DFT results

Formula; Symmetry; Theory; Result
BaSr4Ca5; P4/mmm; r²SCAN; "mean Bader effective charge QB of Ba 0.62 e; mean Bader effective charge QB of Sr 0.86 e; mean Bader effective charge QB of Ca -0.81 e"
Mn13Si3; P4mm; r²SCAN; "mean Bader effective charge QB of Mn 0.15 e; mean Bader effective charge QB of Si -0.66 e"
Sr2Sb2Te; I4/mmm; r2SCAN+rVV10; "mean Bader effective charge QB of Sr 1.41 e; mean Bader effective charge QB of Sb -0.67 e; mean Bader effective charge QB of Te -1.49 e"
La5YAg6; Cmmm; r²SCAN; "mean Bader effective charge QB of La 1.31 e; mean Bader effective charge QB of Y 1.60 e; mean Bader effective charge QB of Ag -1.36 e"
MnSe2; R-3m; r2SCAN+rVV10; "mean Bader effective charge QB of Mn 1.15 e; mean Bader effective charge QB of Se -0.58 e"
Na14Zn2S9; P-3; r²SCAN; "mean Bader effective charge QB of Na 0.84 e; mean Bader effective charge QB of Zn 0.91 e; mean Bader effective charge QB of S -1.50 e"
Sr2CeI6; C2/m; r2SCAN+rVV10; "mean Bader effective charge QB of Sr 1.52 e; mean Bader effective charge QB of Ce 1.54 e; mean Bader effective charge QB of I -0.76 e"
Au5Al3; P4/mmm; r²SCAN; "mean Bader effective charge QB of Au -1.10 e; mean Bader effective charge QB of Al 1.83 e"
CsKZnI4; P2_1/m; r2SCAN+rVV10; "mean Bader effective charge QB of Cs 0.84 e; mean Bader effective charge QB of K 0.85 e; mean Bader effective charge QB of Zn 0.79 e; mean Bader effective charge QB of I -0.62 e"
Mg3ReH7; P6_3/mmc; r²SCAN; "mean Bader effective charge QB of Mg 1.67 e; mean Bader effective charge QB of Re -0.46 e; mean Bader effective charge QB of H -0.65 e"
SrMn2(PO4)2; P-1; r2SCAN+U; "mean Bader effective charge QB of Sr 1.70 e; mean Bader effective charge QB of Mn 1.59 e; mean Bader effective charge QB of P 3.87 e; mean Bader effective charge QB of O -1.58 e"
Ca3Ni2Pd7; R-3m; r²SCAN; "mean Bader effective charge QB of Ca 1.40 e; mean Bader effective charge QB of Ni 0.05 e; mean Bader effective charge QB of Pd -0.62 e"